First-principles data

We ran DFT-r2SCAN on CuRh2O4 (I41/amd) (remark: may be too low, without LO-TO splitting) and found that its highest phonon frequency is 583 cm-1.

When rhombohedral SrSn4Se8 (R-3m, No. 166) is calculated with r²SCAN+rVV10, the highest phonon frequency is 242 cm-1, the mean phonon frequency is 118 cm-1, the Debye temperature of the mean phonon frequency is 227 K, the widest phonon gap is 0 cm-1, the zero point energy is 22.0 meV/atom and the isochoric specific heat at 298 K is 0.263 J/(g K).

We ran DFT-r2SCAN on CrGeON (Pmc21) (remark: has imaginary modes; may be too low, without LO-TO splitting) and found that its highest phonon frequency is 786 cm-1.

We ran r²SCAN+rVV10 on orthorhombic Cs2Te2 (Pbam, No. 55) and found that its highest phonon frequency is 174 cm-1, its mean phonon frequency is 68 cm-1, its Debye temperature of the mean phonon frequency is 131 K, its widest phonon gap is 71 cm-1, its zero point energy is 12.7 meV/atom and its isochoric specific heat at 298 K is 0.189 J/(g K).

When cubic Ca4Ir6O19 (I23, No. 197) is calculated with DFT-r2SCAN (remark: has imaginary modes; may be too low, without LO-TO splitting), the highest phonon frequency is 699 cm-1.

When orthorhombic RuIrO4 (Cmmm, No. 65) is calculated with DFT-r2SCAN (remark: may be too low, without LO-TO splitting), the highest phonon frequency is 737 cm-1.

Experimentally, Al2O3 (phase not stated) has a Debye temperature of 920 K (approximate). When Al2O3 (Pbca) is calculated with DFT-r2SCAN, the highest phonon frequency is 906 cm-1, the highest longitudinal phonon frequency at gamma is 906 cm-1, the mean phonon frequency is 498 cm-1, the Debye temperature of the mean phonon frequency is 955 K, the widest phonon gap is 0 cm-1 and the zero point energy is 92.5 meV/atom.

We ran r²SCAN+U on monoclinic SrFeSbO5 (C2/c, No. 15) and found that its highest phonon frequency is 816 cm-1, its mean phonon frequency is 356 cm-1, its Debye temperature of the mean phonon frequency is 683 K, its widest phonon gap is 58 cm-1, its zero point energy is 66.2 meV/atom and its isochoric specific heat at 298 K is 0.442 J/(g K).